First-principles data

With r2SCAN+rVV10, we obtain for the (10-1) face of Ga2PtK [P21/c, no. 14] a surface energy of 0.66 J/m².
With DFT-HSE06, we obtain for lanthanum tantalate (LaTaO4) [C2/c, no. 15] a theoretical band gap of 5.69 eV.
With DFT-r2SCAN, we obtain for the (10-13) face of Co3Nb2Ge [P63/mmc, no. 194] a surface energy of 2.38 J/m².
Calculations on the (12-1) surface of KNiH9C2O10 [P-1] with r2SCAN+U yield a surface energy of 0.25 J/m².